Calculated properties

r2SCAN+rVV10 predicts that a 4-atom In cluster on α-cristobalite SiO2(101) with 2.4 OSiMe3 and 2.4 OH per nm² (lowest form found, unreacted with the surface) (remark: this method missed its lab check; an atom lies within the surface; may include a change of the surface itself; includes the cost of raising sunken adatoms to the surface) has an energy gain per atom on clustering of isolated adatoms (positive if clustering is favourable) of 0.78 eV and a detachment energy of one atom to an isolated adatom of 1.31 eV.